Calculated properties

CuMn4C2As (space group P-6m2, hexagonal), at the lattice parameters of Mn4AuC2As / PET-OMat-S (machine-learned potential) / B0: 124 GPa
scandium ruthenium selenide Sc6RuSe2 (space group P-62m, hexagonal), at 6 gigapascals / PBEsol / N(E) within ~0.2 eV of EF: 0.920 states/eV per atom
Ta5Ir4Pd (space group P4/mmm) / r²SCAN / E_form: -0.58 eV atom⁻¹
Ir-Hg compound Ir7Hg (space group Fm-3m, cubic), -1.5% equibiaxial strain in (111) / r²SCAN / lattice parameter a: 7.770 Å / calculated density: 21.91 g/cm^3 / mean nearest-neighbour (NN) spacing: 2.723 Å / shortest Hg–X distance (X in the first shell): 2.723 Å / distance from Hg to its farthest first-shell neighbor: 2.770 Å / strain perpendicular to the (111) plane: 1.051 %
MoInO4 (space group P-3m1) / HSE06 / calculated VBM–CBM gap: 4.66 eV
magnesium scandium tin oxide MgSc2SnO6 (space group P-6m2, hexagonal) / optPBE-vdW (remark: without LO-TO splitting) / maximum zone-center phonon frequency (no LO-TO splitting): 691 1/cm
cadmium cobalt mercury telluride Cd2CoHgTe4 (space group Pmm2, orthorhombic) / PBEsol+DMFT / highest long-lived on-site d-electron moment in the paramagnetic (PM) phase: 2.861 μ_B / maximum short-time (τ = 0) d-shell moment: 2.896 μ_B
Sr-Sc-Ag-Ga compound SrScAg2Ga2 (space group P-3m1, trigonal), +0.75% strain applied along the [0001] axis / optB86b-vdW / calculated VBM–CBM gap: 0.00 eV
In2Ga3P4As (space group Cm), at 6 GPa / PBEsol / cell volume per atom: 21.1 A^3/atom
Co-Ni-Ag-Al compound Co2Ni2AgAl5 (space group P2/m, monoclinic) / LAK / N(E) within ~0.2 eV of EF: 0.448 states/eV per atom
L12 TiPt3 (space group Pm-3m), +0.5% uniaxial strain along [001] / PBEsol / calculated VBM–CBM gap: 0.00 eV
LiAg2TaSe4 (space group I-4), -4.5% uniaxial strain along [100], other dimensions held / r²SCAN / strain energy per atom: 9.260 meV/atom / σ_uniaxial (tensile > 0): -2.548 GPa
zirconium sulfide Zr5S8 (space group R-3m, rhombohedral) / r²SCAN / cell volume per atom: 21.1 A^3/atom
barium tantalum tin oxide Ba2TaSnO6 (space group P4/mmm, tetragonal) / PBEsol / B0: 131 GPa
chromium cobalt germanide CrCo2Ge (space group P4/mmm, tetragonal), -1.6% equibiaxial strain in (110) / r²SCAN / calculated VBM–CBM gap: 0.00 eV
rubidium nickel oxide Rb3NiO2 (space group P42/mnm, tetragonal), +2.25% strain applied along the [110] axis / r²SCAN / mean strain normal to the load axis: -0.722 %
platinum thallium fluoride PtTl2F6 (space group P-3m1, trigonal), -1.5% strain applied along the [1-100] axis / r2SCANh / calculated VBM–CBM gap: 3.50 eV
lead tin sulfide PbSnS2 (space group Amm2, orthorhombic), (001)-plane biaxial strain: +2%, cell clamped out of plane / evGW@r2SCAN (remark: doubtful: the k-points may have missed a band edge, or a crossing of bands) / calculated VBM–CBM gap: 1.22 eV [experiment: unstrained PbSnS2 (Pnma): optical gap 1.05 eV]
B20 CoSi (space group P213, cubic), (110)-plane biaxial strain: +3%, cell clamped out of plane / MACE-MPA-0 (machine-learned potential) / strain energy per atom: 31.66 meV/atom / avg. in-plane stress (+ = tension): 14.29 GPa
In4AlAs3Sb2 (space group Imm2) / r2SCAN50 / calculated Eg^dir: 2.660 eV
Rh4La2Si4ON (space group P4/mmm, tetragonal) / MS1 / N(E) within ~0.4 eV of EF: 0.346 states/eV per atom
Mo-Pt compound MoPt4 (space group I4/mmm, tetragonal) / r²SCAN / E_form: -0.21 eV atom⁻¹
tantalum ruthenium germanide Ta5RuGe2 (space group P-4m2, tetragonal), at the lattice parameters of V5RuGe2 / optB88-vdW / N(E) within ~0.2 eV of EF: 0.322 states/eV per atom
Pd-Au-Ga compound PdAu3Ga6 (space group P3m1, trigonal) / MACE-MPA-0 (machine-learned potential) / Hill shear modulus: 9.95 GPa / Young's modulus (Voigt–Reuss–Hill average): 28.50 GPa / elastic tensor component C11: 70.75 GPa / elastic tensor component C12: 65.26 GPa / elastic tensor component C13: 60.44 GPa / elastic tensor component C33: 124.3 GPa